Computed values

Within HSE06@PBE, the hafnium tungsten oxide HfWO₅ (Pmn2₁) is found to have a calculated band-gap energy of 2.58 eV.
the rhodium telluride RhTe₂ (P-3m1) (using the CoTe₂ cell parameters) was studied in LDA+SOC, where its mean density of states in a window of roughly ±0.2 eV centred on EF equals 0.489 states/eV per atom and its Fermi-surface average of vF equals 6.457 10⁵ m/s.
Within GFN1-xTB (tight binding), AlB₅N₃As₃ (Cm) is found to have a bulk elastic modulus of 176 GPa.
the hafnium zirconium oxide HfZr₂O₆ (P-3m1) was studied in DFT (PBE), where its me* equals 0.91 m_0.
Ge₂SiN₄ (Cc) (under 4 GPa) was studied in DFT (PBE) (remark: doubtful), where its directionally averaged hole effective mass (harmonic mean) equals 1.313 m_0.
the vanadium zirconium titanium nitride VZrTiN₃ (P3m1) ([11-20]–[0001] shear strain: +3%) was studied in DFT (PBEsol), where its calculated band-gap energy equals 0.00 eV.
intermetallic Cu₂Ga₃Al₃ (P-4m2) was studied in WC (remark: doubtful: it includes the strain energy of another functional's geometry), where its formation energy from the elements equals 0.02 eV/atom.
Within r2SCAN meta-GGA, Mg₂Zn₃S₄Se (R3m) is found to have an average volume per atom of 21.4 Å^3/atom.
Within DFT (PBEsol), intermetallic CeRhAg₂In₃ (P-4m2) is found to have an average volume per atom of 21.9 Å^3/atom.
Experimentally, Fe (fcc, Fm-3m) has a saturation moment per atom of 2.5 μB (film, metastable fcc, epitaxial, high-spin, lattice constant 3.65 A). fcc Fe (Fm-3m) was studied in revPBE (remark: not the ground state), where its net magnetic moment μ equals 1.33 μB/atom.
intermetallic CoFe₂Ni (P3m1) (using the CoPd₂Ni cell parameters) was studied in DFT (PBEsol), where its nearest-neighbor distance averaged over all atoms equals 2.562 Å and its average of the 12 shortest interatomic distances from the Fe site equals 2.638 Å.
Within DFT (PBE), Ga4As3P (P-43m) is found to have an average volume per atom of 23.0 Å^3/atom.
Within PET-OMat-S (machine-learned potential), HfNiSi (F-43m) (-2.25% biaxial strain in the (001) plane) (remark: without LO-TO splitting) is found to have a highest phonon wavenumber at q = 0 (without LO–TO splitting) of 337 cm⁻¹.
Y₂HfSiO₇ (Cm) was studied in r2SCAN+rVV10 (remark: doubtful), where its directionally averaged hole effective mass (harmonic mean) equals 4.436 m_0.
the yttrium indium gallium oxide Y₂InGaO₆ (P-6m2) (under 3 GPa) was studied in revPBE, where its average volume per atom equals 13.6 Å^3/atom.
Within DFT (PBE), the magnesium yttrium arsenide Mg₃Y₂As₄ (P-43m) (biaxial ε∥ = +0.75%, (001) plane) is found to have a ρ of 3.431 g/cm^3, a nearest-neighbor distance averaged over all atoms of 2.755 Å, a shortest bond length from Y to its first coordination sphere of 2.729 Å, a longest Y bond length in the first coordination shell of 2.843 Å and an out-of-plane strain ε⊥ for the (001) orientation of -0.652 %.
Within rigid-ion Morse (force field), the lithium titanium oxide Li₄TiO₄ (Cmcm) ([001]–[010] shear strain: +6.75%) is found to have a strain energy of 5.993 meV atom⁻¹ and a shear stress σs of 2.813 GPa.
Within revPBE, a sheet of ZrSnTe4 (+2% biaxial strain in its plane) is found to have a calculated band-gap energy of 0.00 eV.
Within DFT (PBEsol), PbGeSSe (Pmc2₁) (biaxial ε∥ = -0.5%, (010) plane) is found to have a length of lattice vector a of 3.997 Å, a unit-cell parameter b of 4.188 Å, a lattice constant c of 11.17 Å, a ρ of 6.943 g/cm^3, a nearest-neighbor distance averaged over all atoms of 2.528 Å and a shortest bond length from Pb to its first coordination sphere of 2.833 Å.
Within DFT (PBEsol), the scandium aluminum nitride ScAlN₂ (Cm) (biaxial ε∥ = -0.5%, (010) plane) is found to have a me* of 1.07 m_0.
rock-salt MgS (Fm-3m) was studied in DFT (PBEsol), where its calculated band-gap energy equals 2.73 eV.
the indium lithium oxide InLiO (P4/mmm) (under 10 GPa) was studied in DFT-LDA (remark: without LO-TO splitting), where its highest phonon wavenumber at q = 0 (without LO–TO splitting) equals 437 cm⁻¹.
Bi2AlFeO6 (R3) (+3% uniaxial strain along [0001]) was studied in HSEsol (remark: not the ground state), where its max. atomic spin moment ms equals 4.182 μB.
PbCdSSe (R3m) was studied in DFT (PBEsol), where its average volume per atom equals 23.7 Å^3/atom.
Within PBEsol+D3(BJ), Li6O2ClBr (P4/mmm) (+3.6% uniaxial strain along [001], other dimensions held) is found to have a softest optical mode frequency at q = 0 (negative if unstable) of 117.2 cm⁻¹.
WGeSi (I4mm) (under 6 GPa) was studied in r2SCAN meta-GGA, where its softest optical mode frequency at q = 0 (negative if unstable) equals 195.8 cm⁻¹.
Within DFT-LDA, TiSn₂GeO₈ (Cmm2) (using the HfSn₂GeO₈ cell parameters) is found to have a me* of 0.86 m_0.
Within DFT (PBE), the palladium phosphide PdP₂ (C2/c) is found to have an average of the 4 shortest interatomic distances from the Pd site of 2.357 Å.
Within DFT (PBEsol), Cs6AuCuO2 (P-6m2) (+1% biaxial strain in the (0001) plane) is found to have a length of lattice vector a of 7.810 Å, a ρ of 4.930 g/cm^3, a nearest-neighbor distance averaged over all atoms of 2.992 Å, a shortest bond length from Cs to its first coordination sphere of 2.763 Å and a longest Cs bond length in the first coordination shell of 2.763 Å.
Mg₂TiSiO₆ (R3) (+3% strain applied along the [0001] axis) was studied in DFT (PBE), where its average transverse strain equals -0.432 %.
Within r2SCAN+rVV10, intermetallic Ti₂TaNbRu₄ (P4/mmm) (remark: doubtful: it includes the strain energy of another functional's geometry) is found to have a formation energy from the elements of -0.55 eV/atom.
Measurements on LiTaO3 (R3c) find a smallest direct gap of 4.9 eV (298 K). LiNbO3-type LiTaO₃ was studied in HSEsol, where its calculated smallest valence-to-conduction band gap at the same k-point equals 5.182 eV.